| Compound | Case | Functional | Remark | Lower bound of the base-10 logarithm of the relative uptake rate on hydrogen-terminated SiGe versus SiO₂ at 250 °C | Lower bound of the base-10 logarithm of the relative uptake rate on hydrogen-terminated SiGe versus SiO₂ at 350 °C | Upper bound on log10 of the uptake rate ratio of H-terminated SiGe to SiO₂ at 250 °C | Upper bound on log10 of the uptake rate ratio of H-terminated SiGe to SiO₂ at 350 °C |
|---|---|---|---|---|---|---|---|
| Si0.5Ge0.5(100)-(2×1), with one H on each dimer atom versus amorphous SiO2 with 4.1 OH per nm² | initial uptake of tricarbonyl(trimethylenemethane)ruthenium with no inhibitor, precursor at 10 Pa | transition-state theory on rev-vdW-DF2//r²SCAN+rVV10 (no better than guessing on published processes) | this method missed its lab check on sticking probabilities; first steps on ideal surfaces, not a film's selectivity; one patch of a glass that a learned potential made; the limits are for a further step that takes 1 s or no time; the reference surface relaxed to a lower form; the slab has a lower form; this approach missed its lab check on selectivity; uptake on H-terminated SiGe is rough | -7.1 | -5.8 | -4.7 | -1.8 |